Computed values

SnO2:Ta (P42/mnm, 6.25% of the Sn sublattice, [Ta] = 1.7×10²¹ cm⁻³), periodic array of neutral dopants, at the undoped r2SCAN lattice, no spin-orbit coupling by TASK on r2SCAN geometries (remark: not checked against measurements; one dopant per cell can't show mixed charge states; dopant states pin the Fermi level, so the carrier count is an estimate) => n/ND 0.74
arsenic-doped Si3Ge (P-4m2) containing 2.5×10²⁰ cm⁻³ of substitutional As_Si (0.694% of that sublattice), ordered alloy, periodic array of neutral dopants, site beside 2 Si and 2 Ge, at the undoped r2SCAN lattice, site symmetry mm2, no spin-orbit coupling by DFT (r2SCAN) (remark: not checked against measurements; another form is close in energy, and other methods may prefer it) => n/ND 1